Simulation summary

When Dy4Ni13C4 (space group Cmmm) is calculated with r²SCAN, the imaginary part of the interband dielectric function at 3 eV is 12 and the imaginary part of the interband dielectric function at 5 eV is 7.4. We ran r²SCAN on PtGe4 (space group P4/nbm) and found that its imaginary part of the interband dielectric function at 3 eV is 20 and its imaginary part of the interband dielectric function at 5 eV is 9.2.